Calculated properties

## V2MnCo2NiSb3 (space group Imm2)
r2SCAN meta-GGA results
largest site-resolved magnetic moment: 3.97 μ_B
volume magnetization μ0M: 0.47 T
absolute value of the spin polarization at EF: 100 %
ferromagnetic stabilization energy relative to the lowest competing magnetic order: 30 meV per magnetic atom

## CrB-type ScGa
r2SCAN meta-GGA results
remark: the magnetic order is undecided
largest site-resolved magnetic moment: 0.10 μ_B
volume magnetization μ0M: 0.06 T
absolute value of the spin polarization at EF: 24 %
ferromagnetic stabilization energy relative to the lowest competing magnetic order: 2 meV per magnetic atom

## MgCo2MnO6 (space group R3)
r2SCAN+U results
largest site-resolved magnetic moment: 2.71 μ_B
volume magnetization μ0M: 0.39 T
ferromagnetic stabilization energy relative to the lowest competing magnetic order: 4 meV per magnetic atom

## VNi2Ga2 (space group P-3m1)
DFT (PBEsol) results
largest site-resolved magnetic moment: 0.92 μ_B
volume magnetization μ0M: 0.21 T
absolute value of the spin polarization at EF: 65 %
ferromagnetic stabilization energy relative to the lowest competing magnetic order: 7 meV per magnetic atom

## Y3Zr2In3 (space group P63/mcm)
r2SCAN meta-GGA results
largest site-resolved magnetic moment: 0.64 μ_B
volume magnetization μ0M: 0.00 T
absolute value of the spin polarization at EF: 0.00 %
ferromagnetic stabilization energy relative to the lowest competing magnetic order: -32 meV per magnetic atom

## Y6IrO12 (space group R-3)
r2SCAN meta-GGA results
largest site-resolved magnetic moment: 1.22 μ_B
volume magnetization μ0M: 0.00 T
ferromagnetic stabilization energy relative to the lowest competing magnetic order: -2 meV per magnetic atom

## NiCoO2 (space group P4/mmm)
r2SCAN+U results
largest site-resolved magnetic moment: 2.58 μ_B
volume magnetization μ0M: 0.00 T
ferromagnetic stabilization energy relative to the lowest competing magnetic order: -88 meV per magnetic atom

## MgV2S4 (space group Pnnm)
r2SCAN meta-GGA results
largest site-resolved magnetic moment: 1.20 μ_B
volume magnetization μ0M: 0.00 T
ferromagnetic stabilization energy relative to the lowest competing magnetic order: -73 meV per magnetic atom

## GdAu3O6 (space group C2/c)
HSEsol results
remark: the magnetic order is undecided
largest site-resolved magnetic moment: 6.89 μ_B
volume magnetization μ0M: 0.00 T
ferromagnetic stabilization energy relative to the lowest competing magnetic order: 0.0 meV per magnetic atom

## Ac4Bi2O3 (space group P4_2/nnm)
r2SCAN+rVV10 results
remark: the magnetic order is undecided
largest site-resolved magnetic moment: 0.07 μ_B
volume magnetization μ0M: 0.03 T
absolute value of the spin polarization at EF: 9 %

## CuNiSe4 (space group P21/c)
r2SCAN meta-GGA results
largest site-resolved magnetic moment: 1.11 μ_B
volume magnetization μ0M: 0.00 T
absolute value of the spin polarization at EF: 0.00 %
ferromagnetic stabilization energy relative to the lowest competing magnetic order: -30.8 meV per magnetic atom

## Fe2CoAl (space group F-43m)
r2SCAN meta-GGA results
largest site-resolved magnetic moment: 2.76 μ_B
volume magnetization μ0M: 1.54 T
absolute value of the spin polarization at EF: 56 %
ferromagnetic stabilization energy relative to the lowest competing magnetic order: 100 meV per magnetic atom